Computed values

crystal	symmetry	case	method	theoretical E_gap [eV]
pyrite-type N2Si	-	-	GGA-PBEsol	5.1
half-Heusler YPdSb	F-43m	-3.6% biaxial strain in the (001) plane, other dimensions held	r²SCAN	0.2